an O vacancy near the interface of SiO2 on Si-strained Si0.75Ge0.25(110) (within a-SiO2, 4.7 Å beyond interface 2, first shell of 2 Si) was studied in HISS (remark: one site in one model; a metastable level in HSE06; the same calculation in HSE06 missed its lab check), where its energy of the +2/+1 transition level relative to the valence-band edge of Si0.75Ge0.25 equals 0.47 eV. a Si vacancy near the interface of pseudomorphic Si0.75Ge0.25 on Si(001) (7.5 Å into the Si from interface 1, at a site bonded to 4 Si) was studied in TASK (remark: one site in one model; one charge is only metastable; the same calculation in HSE06 missed its lab check), where its energy of the +2/+1 transition level relative to the valence-band edge of Si0.75Ge0.25 equals -0.30 eV and its energy of the +1/0 transition level relative to the valence-band edge of Si0.75Ge0.25 equals -0.27 eV.